First-principles data

- BiTa2O6F in Imma, carriers: electrons: HSE06 HSE06 electron effective mass along the lightest direction without SOC 0.52 m_0, HSE06 conduction-band effective mass in the heavy-mass direction neglecting spin–orbit interaction 0.75 m_0, assured HSE06 electron DOS effective mass without spin-orbit coupling 0.62 m_0, n-type Fermi surface complexity factor Nv*K* (HSE06 without SOC) 0.90, assured Fermi surface complexity factor for electrons from HSE06 without spin-orbit coupling 0.90, min[E_CB2(k) − E_CB1(k)] near the CBM (HSE06, SOC neglected) 0.68 eV